Computed values

r2SCAN meta-GGA predicts that NbPd<sub>6</sub>Au<sub>5</sub> [Cmmm, no. 65] has a reflectance (λ = 450 nm) of 62 %, a reflectance (λ = 550 nm) of 67 %, a reflectance (λ = 633 nm) of 68 % and a reflectance (λ = 650 nm) of 68 %. HSE06 hybrid DFT gives FrLi<sub>3</sub>Te<sub>2</sub> [C2/m, no. 12] a calculated direct band gap of 3.15 eV, a calculated band gap including spin-orbit coupling of 2.90 eV and a calculated minimum vertical band gap in the presence of SOC of 2.90 eV.